Q: What does PBE give for zincblende AlP ((110) biaxial strain, ε = -2%) (remark: without LO-TO splitting)?
A: The highest phonon wavenumber at q = 0 (without LO–TO splitting) is 445 cm⁻¹.
Experiment gives unstrained AlP (zincblende, F-43m) a zone-centre TO phonon of 54.5 meV.

Task: estimate the PET-OMat-S (machine-learned potential) result for CoPtPdAg (Pmmm, no. 47).
Answer: shear modulus (VRH average) 54.91 GPa, Hill-averaged Young's modulus 146.4 GPa, Poisson's ratio from the Hill-averaged bulk and shear moduli 0.334, polycrystalline longitudinal elastic wave velocity v$_l$ 4.125 km s⁻¹, shear sound speed (polycrystalline) 2.062 km s⁻¹ and elastic Debye temperature θ$_D$ 278.9 K

Q: What does PBE give for GeSnO$_3$ (Amm2, no. 38)?
A: The calculated minimum direct energy gap is 2.125 eV.

Q: What does r2SCAN give for wurtzite SiGe (P63mc) (+3% biaxial strain in the (0001) plane)?
A: The energy difference ΔE with respect to the unstrained lattice is 24.38 meV/atom and the mean in-plane normal stress in the tension-positive convention is 5.716 GPa.

Q: What does PBEsol give for ordered In$_{0.75}$Ga$_{0.25}$P (P$\bar{4}$3m, no. 215)?
A: The volume is 24.0 Å^3/atom.

Q: What does LDA give for FeAl2 (I4/mmm) (on the lattice of RuAl2) (remark: doubtful)?
A: The near-Fermi-level density of states (DOS, window half-width ≈ 0.2 eV) is 0.245 states/eV per atom.

Task: estimate the PET-OMAD-S (machine-learned potential) result for corundum-type In2O3 (R-3c) (-1% biaxial strain in the (0001) plane).
Answer: energy difference ΔE with respect to the unstrained lattice 2.373 meV/atom and mean in-plane normal stress in the tension-positive convention -2.992 GPa

Task: estimate the PET-OMAD-S (machine-learned potential) result for TiW$_6$ (Fmmm, no. 69) ((001) biaxial strain, ε = -1.2%).
Answer: energy difference ΔE with respect to the unstrained lattice 5.972 meV/atom and mean in-plane normal stress in the tension-positive convention -5.187 GPa

Q: What does PBE+D3(BJ) give for HfPt$_3$Te$_8$ (C2/m, no. 12)?
A: The lowest optical phonon frequency at Γ (imaginary shown as negative) is -49.75 cm⁻¹.

Task: estimate the rev-vdW-DF2 result for ordered GeS$_{0.125}$Se$_{0.875}$ (Pm, no. 6) (applied [010]–[100] shear of +3.6%).
Answer: hole effective mass m$_h$* harmonically averaged over directions 0.393 m_e, energy difference ΔE with respect to the unstrained lattice 3.890 meV/atom and shear stress τ 1.493 GPa

Q: What does r2SCAN give for Rb$_2$PbSeSO$_6$ (R$\bar{3}$m, no. 166)?
A: The crystal density is 4.819 g/cm³, the ⟨d$_{NN}$⟩ is 1.955 angstrom, the lattice parameter along the a axis is 5.861 angstrom, the c lattice constant is 40.66 angstrom and the mean distance between the lead site and the 6 closest atoms is 2.561 angstrom.

Task: estimate the r2SCAN result for W$_3$GeSi$_5$ (Fmm2, no. 42) (under uniaxial strain of -3% in the [001] direction).
Answer: energy difference ΔE with respect to the unstrained lattice 21.96 meV/atom and uniaxial stress (+ tensile, − compressive) -17.69 GPa